Simulation summary

1. Zn2C(001) surface (space group P42/mnm), slab thickness = 6.6 Å: optB86b-vdW (remark: doubtful: it includes the strain energy of another functional's geometry) specific surface energy 1.4 J/m2